rhombohedral cesium lead fluoride by DFT-r2SCAN => ω_max(Γ) without LO-TO splitting 410 cm⁻¹, phonon frequency ω of the strongest Raman-active mode with 120 < ω < 400 cm⁻¹ 158 cm⁻¹, Raman scattering efficiency of the strongest peak in the 120–400 cm⁻¹ range 67.2 10⁻⁹ per cm and steradian, total Raman scattering efficiency in the 120–400 cm⁻¹ range (excluding LO modes) 123.1 10⁻⁹ per cm and steradian, area of the dominant Raman band in the 120–400 cm⁻¹ window normalised to the whole-spectrum area 20 %
KVMoO6 in Pnma by r²SCAN+rVV10 => formation enthalpy -2.4 eV atom⁻¹